First-principles data

Formula & Symmetry & Method & Result \\
\hline
Na2Ca3PaSe6 & C2/m & DFT-HSE06 & calculated E_g 2.30 eV \\
YCrS3 & Pnma & DFT-r2SCAN & net magnetization 0.37 T \\
BaLuFe4O7 & P21 & r2SCAN+U & calculated E_g 1.67 eV \\
Cd2SbCl & I-42d & r2SCAN+rVV10 & energy offset between the first and second valence bands 0.14 eV \\
La4Ni3Ga & Pmm2 & DFT-r2SCAN & number of electrons in occupied 4s states per Ga atom 1.2; DOS-weighted average of E − E_F over occupied Ga 4s states -6.25 eV; number of electrons in occupied 4p states per Ga atom 2.1; DOS-weighted average of E − E_F over occupied Ga 4p states -1.77 eV \\
MgNiCu2 & P4/mmm & DFT-r2SCAN & avg. Bader vol. (Mg) 5.0 Å3; avg. Bader vol. (Ni) 15.1 Å3; avg. Bader vol. (Cu) 14.6 Å3 \\
NaTl2 & I4/mmm & DFT-r2SCAN & mean atoms-in-molecules (AIM) charge on Na 0.78 e; mean atoms-in-molecules (AIM) charge on Tl -0.39 e \\
Ni2Si & P4/nmm & DFT-r2SCAN & resistivity–mean free path product along the worst axis 32.6 ×10⁻¹⁶ Ω m² \\
Sr2MnHfO6 & Fm-3m & r2SCAN+U & electron band mass 0.67 m_0 \\
V2CoRh5 & Pbam & DFT-r2SCAN & ΔE_f -0.35 eV/atom \\
Ba2CuAuP2 & P-6m2 & r2SCAN+rVV10 & Ba 5d partial density of states at the Fermi level per eV per Ba atom 0.22; Cu 3d partial density of states at the Fermi level per eV per Cu atom 0.008; Au 5d partial density of states at the Fermi level per eV per Au atom 0.052; P 3p partial density of states at the Fermi level per eV per P atom 0.084 \\
Ca2YbSb2 & P-3m1 & r2SCAN+rVV10 & atomic volume 32.6 Å³ per atom \\